| formula | space group | case | method | remark | result |
|---|---|---|---|---|---|
| adsorbed cyclo[CH2CH2CH2CH2CH2] on η2-phase CuAl(001) with Al/Cu termination (lattice axes ordered b < c < a) | - | - | rev-vdW-DF2 | - | zero-point energy change on adsorption -0.01 eV; net Bader charge on the adsorbate -0.10 e; work function change on adsorption (one adsorbate per 1.23 nm²) -0.20 eV; highest harmonic wavenumber of the adsorbate 2993 cm-1 |
| Ti(CH3NCH2)(N(CH3)2)Cl2 adsorbate on Si–Ti-terminated Ti5Si3(0001) | - | - | rev-vdW-DF2 | this method missed its lab check; the program warned about an electronic state; some starts fell apart, so it may be short-lived | formation energy (against Ti(s), CH4(g), NH3(g), HCl(g) and H2(g)) -3.24 eV |
| reaction Al(EtCp)Cl* → AlCl* + (EtCp)* on Al-terminated Ni2Al3(10-11) | - | - | rev-vdW-DF2 | DFT didn't follow the whole path | Al-C distance in the transition state (breaking bond) 2.25 Å; magnitude of the transition state's imaginary frequency (rigid slab) 44 cm-1; net Bader charge on the adsorbate in the transition state -0.70 e; zero-point correction to the forward barrier 0.01 eV |
| single interstitial Rh atom in a-LaAlO3 | - | net charge +1, Fermi energy at midgap, cell average over ground-state sites | DD-PBE0 on r2SCAN geometries | not checked against measurements; a learned potential made the glass | solution energy (against a free Rh atom) -3.08 eV |
| amorphous HfO2 with 6.7 OH per nm², then modified (added HCl: 6.7 per nm²) | - | recoil ejection of H3O from the surface, kick along the outward normal to the group H3O as a whole, which has no covalent bonds to the surface and whose O lies 0.41 Å below the highest atom, 1.19 nm² cell at 0 K, one trajectory after a recoil of 3.361 eV, the departing fragment being the kicked atoms with any ligands that hung on them, less any that have broken away | r2SCAN molecular dynamics | may be off, as the trajectory didn't conserve energy well; a learned potential made the glass | force pulling the departing fragment back (at 102.64 fs) 4.29 eV/Å; force pulling the departing fragment back (at 126.38 fs) -0.74 eV/Å |
| clean (111) surface of bixbyite In2O3 | - | ligand transfer O* + CF4 → O-CF3* + F*, which hands F to a top In atom (originally bonded to 5 O), 1.78 nm² supercell | transition-state theory on r2SCAN+rVV10 | not checked against measurements; the ligand ends on another atom | log10 of the rate of crossing the barrier in s⁻¹ (from the gas at 1 Torr, per free site, 150 °C) -22.4; log10 of the rate of crossing the barrier in s⁻¹ (from the gas at 1 Torr, per free site, 250 °C) -17.7; log10 of the rate of crossing the barrier in s⁻¹ (from the gas at 1 Torr, per free site, 350 °C) -14.4; log10 of the rate constant of crossing the barrier in s⁻¹ (from the adsorbed state, 150 °C) -16.4; log10 of the rate constant of crossing the barrier in s⁻¹ (from the adsorbed state, 250 °C) -11.0; log10 of the rate constant of crossing the barrier in s⁻¹ (from the adsorbed state, 350 °C) -7.4 |
| gaseous W(N2) | - | name: (dinitrogen)tungsten | binary-encounter-Bethe (BEB) theory on G0W0 levels//ωB97X-D3(BJ) | not checked against measurements; a ground state's spin is unsure | total electron-impact ionization cross section at 50 eV 10.6 Å²; total electron-impact ionization cross section at 70 eV 10.6 Å²; total electron-impact ionization cross section at 100 eV 10.0 Å²; total electron-impact ionization cross section at 200 eV 7.75 Å²; total electron-impact ionization cross section at 500 eV 4.51 Å²; total electron-impact ionization cross section at 1000 eV 2.72 Å² |
| ordered Hf0.5Zr0.5O2 | Pc | Cr_Hf defect, polar orthorhombic phase, Hf and Zr in alternate (001) planes, charge -1, spin 3/2, about C1 symmetry, nucleus: O with 2 Zr at 2.08 to 2.21 Å, 1 Cr at 2.21 Å and 1 Hf at 2.24 Å, 2.21 Å from the atom with the most spin | hybrid DFT (HSE06) | - | principal ¹⁷O hyperfine value (smallest in size) -1.32 MHz; principal ¹⁷O hyperfine value (middle in size) -2.65 MHz; principal ¹⁷O hyperfine value (largest in size) -4.36 MHz; core-polarization part of the isotropic ¹⁷O hyperfine coupling 0.12 MHz |
| amorphous indium gallium oxide with an atomic In:Ga ratio of 1:2 | - | O atom (bonded to 1 In and 2 Ga at 1.90 to 2.07 Å), non-defective cell, melt-quench realization 8 | HSE06 on r2SCAN geometries | such values missed their lab check; a learned potential made the glass | quadrupole coupling C_Q of ¹⁷O 4.46 MHz |
| amorphous In-Ga-Zn oxide (In:Ga:Zn = 1:1:2) | - | Zn atom (bonded to 4 O at 1.93 to 1.99 Å), defect-free, quenched sample 7 | DFT (r2SCAN) | such values missed their lab check; a learned potential made the glass | quadrupole coupling C_Q of ⁶⁷Zn 30.0 MHz; field-gradient asymmetry η 0.12 |
| Rh | Fm-3m | cleavage through a sheet of Ru on Rh sites in the (111) plane, 4.0 Ru per nm² or 1 per 4 primitive cells of the plane, neutral cell, cut between atomic planes 2.19 Å apart | DFT (r2SCAN) | may be of another magnetic state; r2SCAN probably overstates the clean faces' magnetism | traction (at a rigid opening of 0.25 Å) 30.7 GPa; traction (at a rigid opening of 0.45 Å) 36.0 GPa; traction (at a rigid opening of 0.65 Å) 34.0 GPa; traction (at a rigid opening of 0.9 Å) 27.8 GPa; traction (at a rigid opening of 1.4 Å) 15.6 GPa; traction (at a rigid opening of 2.2 Å) 5.06 GPa |
| O dangling bond with a single Al back neighbor near the interface of an amorphous Al2O3 film on monolayer WSe2 | - | 1.1 Å into the amorphous Al2O3 from interface 2, total charge 0, reaction: O-H + H′2 → O-H′ + HH′ | HISS + transition-state theory with a kT/h prefactor | one path at one site in one model; not checked against measurements | log10 of the zero-point-corrected forward rate per second (at 125 °C) -11.1; log10 of the zero-point-corrected forward rate per second (at 400 °C) -1.1; log10 of the zero-point-corrected reverse rate per second (at 125 °C) -11.1; log10 of the zero-point-corrected reverse rate per second (at 400 °C) -1.1 |
| bare Ir(111) | - | N atom (bonded to O and Co) of intact adsorbed Co(CO)3(NO), coverage 0.98 per nm² | r2SCAN+rVV10 | at best metastable, as a reacted form is lower | bond length N-O 1.14 Å; bond length N-Co 1.62 Å; height above the adsorbate-free surface's top heavy atom 3.8 Å |
| zirconium disilicide | Cmcm | Li solute, chemical potentials bounded by the elemental phases or spontaneous vacancy formation, competing compounds not considered | DFT (r2SCAN) | not checked against measurements | equilibrium activation energy of diffusion as an interstitial, from its most stable site (Zr-rich) 3.40 eV; equilibrium activation energy of diffusion as an interstitial, from its most stable site (Si-rich) 2.61 eV |
| dimer-reconstructed Si(100)-(2×1) surface with each dimer atom capped by one I | - | etch step F(g) → F (on its neighbour Si), with none of the surface's bonds parted (the first reaction of F• near the Si-Si dimer bond of (*Si)2(*SiI)SiI), 1.18 nm² supercell | HSE06-D3(BJ)//r2SCAN+rVV10 | this method missed its lab check on barriers; a barrierless path may exist; a higher saddle may lie on the way; another bond may react more easily; includes the strain of a crowded layer; its electronic state is in doubt; semilocal DFT tends to lower or remove radicals' barriers; the etchant has already bound at the start; the path was followed in a higher electronic state; the saddle may be that of another motion | activation barrier (from the start of the path) 0.69 eV |
| hydroxylated α-Al2O3(0001), with 15.3 bridging OH per nm² | - | C atom (in a molecule with no bond to the surface; bonded to 2 H and 2 C; one of 2 alike) of intact adsorbed BuOH, coverage 0.73 per nm² | r2SCAN+rVV10 | - | shortest bond length C-H 1.09 Å; longest bond length C-H 1.10 Å; bond length C-C 1.52 Å; height above the adsorbate-free surface's top heavy atom 3.2 Å |
| wurtzite gallium nitride | - | Fe_Ga-As_N pair, charge +1, spin 2, about C3v symmetry, nucleus: Ga with 3 N at 1.92 to 1.93 Å and 1 As at 2.32 Å, 3.83 Å from the atom with the most spin, mean of 3 alike | r2SCAN on HSE06 geometries | may be spin-contaminated | quadrupole coupling eQVzz/h of ⁶⁹Ga 20.4 MHz; net spin on the atom (in its Voronoi cell) 0.011 electrons |
| Cu2O | Pn-3m | Zn on Cu's site, net spin 0 μB at charge +1 and 1 μB at charge 0 | DFT (r2SCAN) | such values missed their lab check | relaxation energy (charge +1, from the geometry of charge 0) 0.15 eV; relaxation energy (charge 0, from the geometry of charge +1) 0.13 eV |
| amorphous In-Ga-Zn oxide (In:Ga:Zn = 3:2:1) | - | O atom (bonded to 3 In and 1 Ga; 3.55 Å from the defect) at interstitial H (charge -1; as a hydroxyl; nearest metals In at 2.6 Å, Zn at 2.6 Å, In at 2.7 Å, Ga at 2.8 Å and Ga at 3.0 Å) | DFT (r2SCAN) | such values missed their lab check; a learned potential made the glass; it may ionize in a larger cell; metals trap two of the electrons, and in HSE06 such forms are almost never as stable as charge +1 | quadrupole coupling C_Q of ¹⁷O 1.55 MHz; field-gradient asymmetry η 0.78 |
| amorphous In-Ga-Zn oxide (In:Ga:Zn = 1:3:2) | - | O atom (bonded to 1 In, 1 Ga and 2 Zn; 3.91 Å from the defect) at interstitial H (charge -1; as H on metal; nearest metals Zn at 1.8 Å, In at 2.0 Å, Zn at 2.6 Å, Ga at 2.8 Å and Ga at 2.9 Å) | LAK on r2SCAN geometries | such values missed their lab check; a learned potential made the glass; usually not the lowest form at this charge | quadrupole coupling C_Q of ¹⁷O -3.03 MHz |
| Si0.5Ge0.5(100) with Si–OH and Ge–H on every dimer, alternating sides along the dimer row | - | surface Si atom (bonded to 2 Si and Ge, and to F of the adsorbate; 2.9 Å below the adsorbate-free surface's top heavy atom) beside reacted ClF3 (split into Cl (on Si) and 3 × F (on Si)), adsorption density 0.82 nm⁻² | r2SCAN ΔSCF on r2SCAN+rVV10 geometries | one random arrangement of the alloy; other products may be lower | core-level Si 2p3/2 binding energy (from the vacuum level of the adsorbate-free surface, calibrated to one measured line) 104.68 eV; core-level Si 2p3/2 binding-energy shift (relative to the substrate's own line) 1.05 eV; initial-state part of the Si 2p3/2 shift (relative to the substrate's own line) 0.63 eV; final-state (screening) part of the Si 2p3/2 shift (relative to the substrate's own line) 0.42 eV |
| O vacancy near the interface between amorphous SiO2 and monolayer MoS2, SiO2 on top | - | 3.2 Å into the amorphous SiO2 from interface 1, total charge +1, reaction: Si-H-Si → Si-Si + H on a nearby anion | HSE06+D3(BJ) | one path at one site in one model; not checked against measurements | forward barrier 2.22 eV |
| the reaction AlH(CH3)2* → Al(CH3)2* + H* on Al/Co-terminated CoAl(110) precovered with 17.6 Co per nm² | - | 0.91 nm² cell | rev-vdW-DF2 | this method missed its lab check on clean surfaces' barriers; no saddle, as the path falls straight to the products; a reactant or product has no intact minimum; further bonds break past the saddle | energy of the proposed path's top relative to the gas-phase reactant -1.69 eV |
| gaseous AsH2Cl | - | name: chloroarsine | binary-encounter-Bethe (BEB) theory on G0W0 levels//ωB97X-D3(BJ) | not checked against measurements | total electron-impact ionization cross section at 12 eV 0.313 Å²; total electron-impact ionization cross section at 15 eV 1.53 Å²; total electron-impact ionization cross section at 20 eV 3.70 Å²; total electron-impact ionization cross section at 30 eV 6.44 Å²; total electron-impact ionization cross section at 50 eV 8.26 Å²; total electron-impact ionization cross section at 70 eV 8.37 Å² |